- Cd4SnSTe4 (R-3m): PET-OMAD-S (machine-learned potential) shear modulus (Hill average) 22.75 GPa, Young's modulus (Hill average) 59.93 GPa, elastic constant C11 83.31 GPa, elastic constant C12 39.00 GPa, elastic constant C13 42.16 GPa, elastic constant C33 79.06 GPa